triclinic ZrGeSi4N8 [P1, No. 1]
functional: vdW-DF-cx
remark: doubtful: it includes the strain energy of another functional's geometry
energy relative to the composition-weighted average of GeSi2N4 and ZrSi2N4 in their Cc forms: 79.89 meV atom⁻¹